Simulation summary

1. c-In<sub>2</sub>O<sub>3</sub>, interstitial N atom (N<sub>i</sub>), charge 0, spin 1/2, about C1 symmetry, nucleus: In with 5 O at 2.11 to 2.21 Å and 1 N at 2.40 Å, 2.4 Å from the atom with the most spin: r2SCAN on HSE06 geometries (remark: the sign means little, as η is near 1) e²Qq/h of ¹¹⁵In 96.7 MHz
2. InGaZnO<sub>4</sub> (P2/m, No. 10), In vacancy (VIn), Ga and Zn ordered in rows, charge -2, spin 1/2, on the In site with 6 O at a mean 2.19 Å, about Cs symmetry, nucleus: In with 6 O at 2.09 to 2.26 Å, 2.23 Å from the atom with the most spin, mean of 2 alike: r2SCAN on HSE06 geometries e²Qq/h of ¹¹⁵In 142 MHz, spin density integrated over the atom's Voronoi cell -0.006 electrons